DFT results

- amorphous SiO2 surface with OH at an areal density of 4.1 nm⁻², C atom (in a molecule with no bond to the surface; bonded to 3 H and C; one of 3 alike) of intact adsorbed dicobalt hexacarbonyl tert-butylacetylene, coverage 0.69 per nm²: PBEsol ΔSCF on r2SCAN+rVV10 geometries (remark: its lab check passed, but had no case like this; one small patch, and a learned potential made the glass; the surface is metastable, as it has a lower form) EB(C 1s) (adsorbate-free surface E_vac = 0, calibrated to one experimental line) 289.28 eV